Calculations on a Si₂Ge≡Ge• centre near the SiO2/relaxed Si0.25Ge0.75(001) interface (1.4 Å into the Si0.25Ge0.75 from interface 1, total charge +1, reaction: Ge-H → bare Ge + H in a nearby bond) with HSE06 (remark: one path at one site in one model; this method missed its lab check) yield an energy of the transition state relative to the neutral passivated site alone and a hole at the valence edge of Si0.25Ge0.75 of 2.25 eV and an energy of the final state relative to the neutral passivated site alone and a hole at the valence edge of Si0.25Ge0.75 of 1.70 eV.